trigonal PtNiO4 [No. 164], uniaxial ε_[0001] = -3%, ε⊥ = 0 | r²SCAN+rVV10 | theoretical band gap: 0.36 eV
orthorhombic Pt2Ge3Si [No. 39], at the lattice parameters of Ni2Ge3Si | r²SCAN | mean distance to the nearest neighbour: 2.392 Å | mean distance from the Pt site to its 9 nearest neighbours: 2.493 Å
orthorhombic MoV4Hf [No. 65] | PET-OMat-S (machine-learned potential) | bulk modulus: 160 GPa
TaAsSe [Immm] | GGA-PBEsol | density of states within about 0.2 eV of the Fermi level: 0.533 states/eV per atom
rhombohedral Ba3SeO6 [No. 148] | SCAN+rVV10 | volume: 15.7 Å³/atom
orthorhombic Bi5InSr2 [No. 65] | HISS (remark: doubtful: it relaxed to a cell whose proportions differ from the given one's by over 8%) | theoretical band gap: 0.00 eV
rhombohedral Tl3TeO3F3 [No. 146] | SevenNet-0 (machine-learned potential) (remark: doubtful: it relaxed to a cell whose proportions differ from the given one's by over 8%) | lowest optical phonon at the zone centre (negative if imaginary): 27.61 cm⁻¹
rhombohedral HfMg2GeO6 [No. 146], uniaxially strained by +1.2% along [0001] | PET-MAD-S 1.6+D3(BJ) (machine-learned potential) | energy relative to the unstrained cell: 1.150 meV/atom | uniaxial stress, positive in tension: 2.850 GPa